DFT results

1. otherwise hydrogen-terminated Si(110) surface, gain peak (mostly the Si-H stretch of SiH bonded to three Si) in the infrared difference spectrum (after less before, reacting groups only, field normal to the surface, 20 cm-1 line width) of the step SiH3Cl(g) → SiH3* + Cl* (at two bonded surface atoms (bare Si and bare Si)), computational cell 1.3 nm² in area: r²SCAN+rVV10 (remark: not checked against measurements; this method's intensities are noisy on Si and Ge, and weak ones by twofold or more; the product may have lower forms) IR intensity gain per cell, expressed as a single line of equal peak height 10 km/mol
2. α-cristobalite SiO2(101) surface with 4.9 single silanol groups per nm², gain peak (mostly the O-H stretch of hydrogen-bonded OH bonded to Si) in the infrared difference spectrum (after less before, reacting groups only, field normal to the surface, 20 cm-1 line width) of the step O-H* + Hf(NEtMe)4 → O-Hf(NEtMe)3* + HNEtMe, computational cell 1.6 nm² in area: r²SCAN+rVV10 (remark: not checked against measurements; the product may have lower forms) IR intensity gain per cell, expressed as a single line of equal peak height 590 km/mol